First-principles data

According to DFT-LDA, monoclinic BaCaCd4Sb4 (P2/m, #10) has a calculated band gap of 0.0 eV.

According to RPBE, K3Mo2O7Br (P63/mmc) has a calculated band gap of 3.2 eV.

According to HSE06@PBE, Al3PAsSb (P3m1) (at 6 GPa) has a calculated band gap of 0.9 eV.

According to HSE06@PBE, ZnO (F-43m) has a calculated band gap of 2.4 eV. Experimentally, it has a band gap of 3.27 eV (zinc blende).

According to RPBE, tetragonal CaHfAg2Sn4 (P4/mmm, #123) (under uniaxial strain of -0.5% in the [110] direction) has a calculated band gap of 0.0 eV.

At the GW (G0W0@LDA) level, Mg3PSb (P3m1) (at 4 GPa) shows a calculated band gap of 1.1 eV.

According to GGA-PBEsol, monoclinic Bi2Sb2P3Br3 (Cm, #8) has a calculated band gap of 0.0 eV.

According to GGA-PBEsol, monoclinic Sn2Si3 (C2/m, #12) (+1.2% shear deformation between [001] and [010]) has a calculated band gap of 0.2 eV.

According to DFT-LDA, orthorhombic GeSi3 (Imm2, #44) (+1.5% equibiaxial strain in (010)) has a calculated band gap of 0.2 eV.

At the r²SCAN level, trigonal La2Au2GeIn (P3m1, #156) (under uniaxial strain of +2% in the [1-100] direction) shows a calculated band gap of 0.0 eV.

At the GGA-PBEsol level, trigonal PtCuSn2 (P-3m1, #164) (+0.8% equibiaxial strain in (0001)) shows a calculated band gap of 0.0 eV.

According to DFT-LDA, L10 NiFe (P4/mmm, #123) (+1% equibiaxial strain in (001)) has a calculated band gap of 0.0 eV.

At the GGA-PBE level, monoclinic H4MnO2BrCl (Cm, #8) (uniaxial strain ∥ [010]: +1.5%, transverse dimensions constant) shows a calculated band gap of 2.0 eV.

At the GGA-PBE level, tetragonal In4GaNAs4 (I-4m2, #119) shows a calculated band gap of 0.0 eV.

According to GGA-PBE, In3GaTe2Se2 (F222) (+0.5% biaxial strain in the (100) plane) (remark: doubtful: the gap is so narrow that the bands may be crossed or inverted) has a calculated band gap of 0.1 eV.

According to HSE06@PBE, orthorhombic Si2CO6 (C222, #21) has a calculated band gap of 7.9 eV.